With CCSD(T) with measured sublimation enthalpies, we obtain for the reaction IrCp(CO)2(g) + 29/4 O2(g) → Ir(s) + 7 CO2(g) + 5/2 H2O(g) a change in enthalpy on reaction, ΔH, at 298 K of -33.10 eV.
With ωB97M(2) with measured sublimation enthalpies, we obtain for the reaction of Mo(CH2CHCH2)4 gas with 8 O3 gas to form solid molybdenum, 12 CO2(g) and 10 H2(g) (remark: the same calculation in ωB97M-V missed its lab check) a change in enthalpy on reaction, ΔH, at 298 K of -65.88 eV.
Calculations on the reaction Rh(CH2CHCH2)(CO)2(g) + 1/2 CH3OH(g) → Rh(s) + CH3CHCH2(g) + 1/2 HCHO(g) + 2 CO(g) with ωB97M(2) with measured sublimation enthalpies (remark: the same calculation in ωB97M-V missed its lab check) yield a change in enthalpy on reaction, ΔH, at 298 K of 0.67 eV.
With ωB97M(2) with measured sublimation enthalpies, we obtain for the reaction Ru(cymene)(chd)(g) + 7 HCOOH(g) → Ru(s) + 14 CO(g) + 9 CH4(g) (chd: 1,3-cyclohexadiene, cymene: p-cymene) (remark: the same calculation in ωB97M-V missed its lab check) a change in enthalpy on reaction, ΔH, at 298 K of 3.45 eV.
Calculations on the reaction 31 NiCp(NO)(g) + 6 Si2Cl6(g) + 67/2 H2(g) → Ni31Si12(s) + 31 CpH(g) + 31 NO(g) + 36 HCl(g) with ωB97M(2) with measured sublimation enthalpies and rev-vdW-DF2's formation energy of the solid (remark: the same calculation in ωB97M-V missed its lab check) yield a change in enthalpy on reaction, ΔH, at 298 K of 43.67 eV.
Calculations on the reaction TiF4(g) + 4/3 Si3H8(g) → TiSi2(s) + 2 SiF2(g) + 16/3 H2(g), per TiF4 consumed with ωB97M(2) with measured sublimation enthalpies and rev-vdW-DF2's formation energy of the solid (remark: the same calculation in ωB97M-V missed its lab check) yield a change in enthalpy on reaction, ΔH, at 298 K of 0.39 eV.
Calculations on the reaction 2 Ru(EtCp)2(g) + 3 SiH4(g) → Ru2Si3(s) + 8/3 cyclo[C(CHCH3)CHCHCHCH](g) + 8/3 C2H4(g) + 4 CH4(g) with CCSD(T) with measured sublimation enthalpies and rev-vdW-DF2's formation energy of the solid yield a change in enthalpy on reaction, ΔH, at 298 K of -2.59 eV.
Calculations on the reaction Nb(CH3O)5(g) + Si2Cl6(g) + 1/2 H2(g) → NbSi2(s) + 5 HCHO(g) + 6 HCl(g) with CCSD(T) with measured sublimation enthalpies and rev-vdW-DF2's formation energy of the solid yield a change in enthalpy on reaction, ΔH, at 298 K of 10.06 eV.
With ωB97M-V with measured sublimation enthalpies and rev-vdW-DF2's formation energy of the solid, we obtain for the reaction Ni(iPr-dad)2(g) + Al(C2H5)3(g) → NiAl(s) + 4 CH3CCH(g) + 3 C2H4(g) + 4 HCN(g) + 15/2 H2(g) (iPr-dad: 1,4-diisopropyl-1,4-diazabutadiene) (remark: this method missed its lab check) a change in enthalpy on reaction, ΔH, at 298 K of 14.70 eV.
With ωB97M-V with measured sublimation enthalpies and rev-vdW-DF2's formation energy of the solid, we obtain for the reaction CoH(PF3)4(g) + 2 SiH4(g) → CoSi2(s) + 4 PF3(g) + 9/2 H2(g) (remark: this method missed its lab check) a change in enthalpy on reaction, ΔH, at 298 K of -0.92 eV.
Calculations on the reaction Co(iPr-amd)2(g) + 3/2 Al(CH3)2Cl(g) → CoAl(s) + 1/2 AlCl3(g) + 17/6 CH3CHCH2(g) + 2 CH3CN(g) + 2 HCN(g) + 9/2 CH4(g) (iPr-amd: N,N'-diisopropylacetamidinate) with ωB97M(2) with measured sublimation enthalpies and rev-vdW-DF2's formation energy of the solid (remark: the same calculation in ωB97M-V missed its lab check) yield a change in enthalpy on reaction, ΔH, at 298 K of 2.61 eV.
Calculations on the reaction 13/3 Al(CH3)3(g) + TiF4(g) → Al3Ti(s) + 4/3 AlF3(g) + 13/2 C2H6(g) with CCSD(T) with measured sublimation enthalpies and rev-vdW-DF2's formation energy of the solid yield a change in enthalpy on reaction, ΔH, at 298 K of -5.01 eV.
Calculations on the reaction 2 Al(CH3CH(CH2)CH3)3(g) + 1/2 [RhCl(CO)2]2(g) → RhAl(s) + Al(CH3CH(CH2)CH3)2Cl(g) + 4 CH3C(CH2)CH3(g) + 2 CO(g) + 2 H2(g) with ωB97M-V with measured sublimation enthalpies and rev-vdW-DF2's formation energy of the solid (remark: this method missed its lab check) yield a change in enthalpy on reaction, ΔH, at 298 K of -0.05 eV.
With ωB97M-V with measured sublimation enthalpies and rev-vdW-DF2's formation energy of the solid, we obtain for the reaction MoOCl4(g) + 11/4 SiH3CH3(g) → MoSi2(s) + 3/4 SiCl4(g) + CO(g) + 17/4 H2(g) + 7/4 CH4(g) + HCl(g) (remark: this method missed its lab check) a change in enthalpy on reaction, ΔH, at 298 K of -3.66 eV.
With ωB97M(2) with measured sublimation enthalpies and rev-vdW-DF2's formation energy of the solid, we obtain for the reaction Cu(hfac)2(g) + 2 Al(C2H5)3(g) → CuAl2(s) + 3/2 CF3CHCHC(CF3)O(g) + 6 C2H4(g) + HCHO(g) + 3/2 CO(g) + 3 HF(g) (hfac: hexafluoroacetylacetonate) (remark: the same calculation in ωB97M-V missed its lab check) a change in enthalpy on reaction, ΔH, at 298 K of 4.06 eV.
Calculations on the reaction RhCp(CO)2(g) + SiHCl3(g) + 3/2 H2(g) → RhSi(s) + CpH(g) + 2 CO(g) + 3 HCl(g) with ωB97M(2) with measured sublimation enthalpies and rev-vdW-DF2's formation energy of the solid (remark: the same calculation in ωB97M-V missed its lab check) yield a change in enthalpy on reaction, ΔH, at 298 K of 1.63 eV.
Calculations on the reaction Ni(PF3)4(g) + SiHCl3(g) + H2(g) → NiSi(s) + 4 PF3(g) + 3 HCl(g) with CCSD(T) with measured sublimation enthalpies and rev-vdW-DF2's formation energy of the solid yield a change in enthalpy on reaction, ΔH, at 298 K of 2.96 eV.
Calculations on the reaction [AlH(CH3)2]2(g) + 1/2 [NiCl2]2(g) → Ni(s) + Al(CH3)3(g) + Al(CH3)Cl2(g) + H2(g) with ωB97M(2) with measured sublimation enthalpies (remark: the same calculation in ωB97M-V missed its lab check) yield a change in enthalpy on reaction, ΔH, at 298 K of -1.99 eV.
With ωB97M-V with measured sublimation enthalpies and rev-vdW-DF2's formation energy of the solid, we obtain for the reaction 5/2 [Al(N(CH3)2)3]2(g) + TiI4(g) → TiAl(s) + 4 Al(N(CH3)2)2I(g) + 7/2 HN(CH3)2(g) + 7/2 CH3NCH2(g) (remark: this method missed its lab check) a change in enthalpy on reaction, ΔH, at 298 K of 9.46 eV.
Calculations on the reaction 3 Ir(acac)3(g) + 10 SiH3Cl(g) → Ir3Si5(s) + 9/2 CH3CHCH2(g) + 5 SiCl2(g) + 9 CH2CO(g) + 9/2 C2H4(g) + 9/2 CO2(g) + 15 H2(g) (acac: acetylacetonate) with ωB97M-V with measured sublimation enthalpies and rev-vdW-DF2's formation energy of the solid (remark: this method missed its lab check) yield a change in enthalpy on reaction, ΔH, at 298 K of 14.89 eV.